Simulation summary

When In3AlO6 in R-3 is calculated with DFT-r2SCAN, the electrons per atom (filled shells, O 2p) is 5.0 and the band centre from the valence band top (filled shells, O 2p) is -2.12 eV.
When Hf2TiN3 in I4/mmm is calculated with DFT-r2SCAN, the electrons per atom (filled shells, Hf 5d) is 2.3, the band centre from the Fermi level (filled shells, Hf 5d) is -5.04 eV, the electrons per atom (filled shells, Ti 3d) is 2.6, the band centre from the Fermi level (filled shells, Ti 3d) is -3.21 eV, the electrons per atom (filled shells, N 2p) is 4.2 and the band centre from the Fermi level (filled shells, N 2p) is -5.70 eV.
When La4Sn in Imma is calculated with DFT-r2SCAN, the electrons per atom (filled shells, Sn 5p) is 2.8 and the band centre from the Fermi level (filled shells, Sn 5p) is -2.02 eV.
When Ba3As2O6 in P-1 is calculated with DFT-r2SCAN, the electrons per atom (filled shells, Ba 5p) is 5.9, the band centre from the valence band top (filled shells, Ba 5p) is -11.51 eV, the electrons per atom (filled shells, As 4s) is 1.2, the band centre from the valence band top (filled shells, As 4s) is -6.96 eV, the electrons per atom (filled shells, As 4p) is 1.8 and the band centre from the valence band top (filled shells, As 4p) is -3.65 eV.
When Lu5As2O10Cl in C2/m is calculated with DFT-r2SCAN, the electrons per atom (filled shells, Lu 5d) is 1.2, the band centre from the valence band top (filled shells, Lu 5d) is -3.51 eV, the electrons per atom (filled shells, Lu 4f) is 14, the band centre from the valence band top (filled shells, Lu 4f) is -2.71 eV, the electrons per atom (filled shells, As 4s) is 1.3 and the band centre from the valence band top (filled shells, As 4s) is -7.09 eV.
When (NH4)2SrFe(CN)6·2H2O in C2/c is calculated with r2SCAN+rVV10, the electrons per atom (filled shells, Fe 3d) is 6.8, the band centre from the valence band top (filled shells, Fe 3d) is -1.42 eV, the electrons per atom (filled shells, C 2p) is 2.5, the band centre from the valence band top (filled shells, C 2p) is -3.85 eV, the electrons per atom (filled shells, O 2p) is 5.0 and the band centre from the valence band top (filled shells, O 2p) is -4.79 eV.
We ran r2SCAN+rVV10 on CsAg2AuBr8 in P-1 and found that its electrons per atom (filled shells, Br 4p) is 5.3 and its band centre from the valence band top (filled shells, Br 4p) is -2.29 eV.
We ran DFT-r2SCAN on FePSe in P21/c and found that its electrons per atom (filled shells, Fe 3d) is 7.0, its band centre from the valence band top (filled shells, Fe 3d) is -1.63 eV, its electrons per atom (filled shells, P 3p) is 3.4, its band centre from the valence band top (filled shells, P 3p) is -3.67 eV, its electrons per atom (filled shells, Se 4p) is 4.2 and its band centre from the valence band top (filled shells, Se 4p) is -4.58 eV.
We ran DFT-r2SCAN on VRh2Ir in Ama2 and found that its electrons per atom (filled shells, V 3d) is 3.8, its band centre from the Fermi level (filled shells, V 3d) is -2.31 eV, its electrons per atom (filled shells, Rh 4d) is 8.2, its band centre from the Fermi level (filled shells, Rh 4d) is -3.30 eV, its electrons per atom (filled shells, Ir 5d) is 7.8 and its band centre from the Fermi level (filled shells, Ir 5d) is -3.71 eV.
We ran DFT-r2SCAN on Mg3Rh2 in P4/mbm and found that its electrons per atom (filled shells, Rh 4d) is 9.0 and its band centre from the Fermi level (filled shells, Rh 4d) is -2.11 eV.
We ran r2SCAN+rVV10 on Ag2PbIrCl8 in P2/m and found that its electrons per atom (filled shells, Ag 4d) is 9.8, its band centre from the Fermi level (filled shells, Ag 4d) is -2.31 eV, its electrons per atom (filled shells, Pb 6s) is 2.0, its band centre from the Fermi level (filled shells, Pb 6s) is -6.81 eV, its electrons per atom (filled shells, Pb 6p) is 1.2 and its electrons per atom (filled shells, Ir 5d) is 7.3.
When C13H18BrNO2 in P-1 is calculated with r2SCAN+rVV10, the electrons per atom (filled shells, C 2p) is 2.8, the band centre from the valence band top (filled shells, C 2p) is -4.52 eV, the electrons per atom (filled shells, H 1s) is 0.7, the band centre from the valence band top (filled shells, H 1s) is -5.21 eV, the electrons per atom (filled shells, O 2p) is 4.7 and the band centre from the valence band top (filled shells, O 2p) is -2.29 eV.
When Ba3SiF in C2/m is calculated with r2SCAN+rVV10, the electrons per atom (filled shells, Ba 5p) is 6.0, the band centre from the Fermi level (filled shells, Ba 5p) is -14.39 eV, the electrons per atom (filled shells, Si 3p) is 3.8, the band centre from the Fermi level (filled shells, Si 3p) is -1.48 eV, the electrons per atom (filled shells, F 2p) is 5.7 and the band centre from the Fermi level (filled shells, F 2p) is -7.19 eV.
When RbTl2VF6 in P21/c is calculated with r2SCAN+U, the electrons per atom (filled shells, Rb 4p) is 5.9, the band centre from the valence band top (filled shells, Rb 4p) is -10.22 eV, the electrons per atom (filled shells, Tl 6s) is 1.9, the band centre from the valence band top (filled shells, Tl 6s) is -4.03 eV, the electrons per atom (filled shells, Tl 6p) is 0.4 and the band centre from the valence band top (filled shells, Tl 6p) is -4.66 eV.
When ZnNi2AsO6 in P1 is calculated with r2SCAN+U, the electrons per atom (filled shells, As 4p) is 1.1, the band centre from the valence band top (filled shells, As 4p) is -6.08 eV, the electrons per atom (filled shells, O 2p) is 5.1 and the band centre from the valence band top (filled shells, O 2p) is -3.54 eV.
We ran r2SCAN+rVV10 on Co2Se2ICl in Pmm2 and found that its electrons per atom (filled shells, Cl 3p) is 5.5 and its band centre from the Fermi level (filled shells, Cl 3p) is -3.69 eV.
We ran DFT-r2SCAN on Rb2Ga2O(OH)6 in Aea2 and found that its electrons per atom (filled shells, O 2p) is 5.0, its band centre from the valence band top (filled shells, O 2p) is -1.87 eV, its electrons per atom (filled shells, H 1s) is 0.3 and its band centre from the valence band top (filled shells, H 1s) is -5.02 eV.
When CaCu2SiS4 in I-42m is calculated with DFT-r2SCAN, the electrons per atom (filled shells, Cu 3d) is 9.8, the band centre from the valence band top (filled shells, Cu 3d) is -1.77 eV, the electrons per atom (filled shells, Si 3p) is 2.2, the electrons per atom (filled shells, S 3p) is 4.9 and the band centre from the valence band top (filled shells, S 3p) is -4.00 eV.
When LaY2Se3 in Immm is calculated with r2SCAN+rVV10, the electrons per atom (filled shells, La 5d) is 2.3, the electrons per atom (filled shells, La 4f) is 0.2, the band centre from the Fermi level (filled shells, La 4f) is -2.36 eV, the electrons per atom (filled shells, Y 4d) is 2.1, the electrons per atom (filled shells, Se 4p) is 4.5 and the band centre from the Fermi level (filled shells, Se 4p) is -4.98 eV.
When Sr2CoMoO6 in Fm-3m is calculated with r2SCAN+U, the electrons per atom (filled shells, Co 3d) is 7.1, the band centre from the valence band top (filled shells, Co 3d) is -2.63 eV, the electrons per atom (filled shells, Mo 4d) is 3.3, the band centre from the valence band top (filled shells, Mo 4d) is -5.20 eV, the electrons per atom (filled shells, O 2p) is 5.1 and the band centre from the valence band top (filled shells, O 2p) is -3.12 eV.
We ran r2SCAN+rVV10 on C5H3CdN5O2 in P21/c and found that its electrons per atom (filled shells, Cd 4d) is 10, its band centre from the valence band top (filled shells, Cd 4d) is -6.58 eV, its electrons per atom (filled shells, C 2p) is 2.4, its band centre from the valence band top (filled shells, C 2p) is -5.61 eV, its electrons per atom (filled shells, O 2p) is 4.8 and its band centre from the valence band top (filled shells, O 2p) is -3.68 eV.
When Pb2HIO6 in P1 is calculated with DFT-r2SCAN, the electrons per atom (filled shells, I 5p) is 1.5, the band centre from the valence band top (filled shells, I 5p) is -5.86 eV, the electrons per atom (filled shells, O 2p) is 4.9 and the band centre from the valence band top (filled shells, O 2p) is -2.38 eV.
We ran r2SCAN+U on K2NiP2O6 in R-3m and found that its electrons per atom (filled shells, O 2p) is 5.1 and its band centre from the valence band top (filled shells, O 2p) is -3.14 eV.
We ran r2SCAN+rVV10 on Ba2Sr4Sb3O2 in I4/mmm and found that its electrons per atom (filled shells, O 2p) is 5.4 and its band centre from the Fermi level (filled shells, O 2p) is -2.15 eV.
When NiRh4ZnGa2 in P4/mmm is calculated with DFT-r2SCAN, the electrons per atom (filled shells, Ga 4s) is 1.2, the band centre from the Fermi level (filled shells, Ga 4s) is -7.47 eV, the electrons per atom (filled shells, Ga 4p) is 2.3 and the band centre from the Fermi level (filled shells, Ga 4p) is -4.08 eV.
When Pd2PtZn8 in C2/m is calculated with DFT-r2SCAN, the electrons per atom (filled shells, Pd 4d) is 9.6, the band centre from the Fermi level (filled shells, Pd 4d) is -3.43 eV, the electrons per atom (filled shells, Pt 5d) is 9.4, the band centre from the Fermi level (filled shells, Pt 5d) is -3.63 eV, the electrons per atom (filled shells, Zn 3d) is 10 and the band centre from the Fermi level (filled shells, Zn 3d) is -7.75 eV.
When Nb3V(PO4)6 in P1 is calculated with r2SCAN+U, the electrons per atom (filled shells, Nb 4d) is 2.5, the band centre from the valence band top (filled shells, Nb 4d) is -6.55 eV, the electrons per atom (filled shells, V 3d) is 3.0, the band centre from the valence band top (filled shells, V 3d) is -2.27 eV, the electrons per atom (filled shells, P 3p) is 1.0 and the band centre from the valence band top (filled shells, P 3p) is -7.06 eV.
When Sr2AgZn3Si4 in P-4m2 is calculated with DFT-r2SCAN, the electrons per atom (filled shells, Ag 4d) is 9.8, the band centre from the Fermi level (filled shells, Ag 4d) is -5.37 eV, the electrons per atom (filled shells, Zn 3d) is 9.9, the band centre from the Fermi level (filled shells, Zn 3d) is -7.63 eV, the electrons per atom (filled shells, Si 3p) is 3.7 and the band centre from the Fermi level (filled shells, Si 3p) is -2.79 eV.
We ran r2SCAN+rVV10 on C12H20N2O in P21 and found that its electrons per atom (filled shells, C 2p) is 2.9, its band centre from the valence band top (filled shells, C 2p) is -5.36 eV, its electrons per atom (filled shells, H 1s) is 0.6, its band centre from the valence band top (filled shells, H 1s) is -5.82 eV, its electrons per atom (filled shells, O 2p) is 4.8 and its band centre from the valence band top (filled shells, O 2p) is -4.30 eV.
When Na3TiIr3S8 in R-3m is calculated with DFT-r2SCAN, the electrons per atom (filled shells, Ti 3d) is 2.5, the band centre from the valence band top (filled shells, Ti 3d) is -3.51 eV, the electrons per atom (filled shells, Ir 5d) is 7.6, the band centre from the valence band top (filled shells, Ir 5d) is -2.87 eV, the electrons per atom (filled shells, S 3p) is 4.7 and the band centre from the valence band top (filled shells, S 3p) is -3.83 eV.
We ran r2SCAN+rVV10 on K3TlPa2Te6 in C2/m and found that its electrons per atom (filled shells, K 3p) is 6.0, its band centre from the valence band top (filled shells, K 3p) is -14.41 eV, its electrons per atom (filled shells, Tl 6s) is 1.9, its band centre from the valence band top (filled shells, Tl 6s) is -4.56 eV, its electrons per atom (filled shells, Tl 6p) is 1.2 and its electrons per atom (filled shells, Pa 6d) is 2.5.
When V6IrGa in Pm-3 is calculated with DFT-r2SCAN, the electrons per atom (filled shells, Ga 4p) is 2.7 and the band centre from the Fermi level (filled shells, Ga 4p) is -3.16 eV.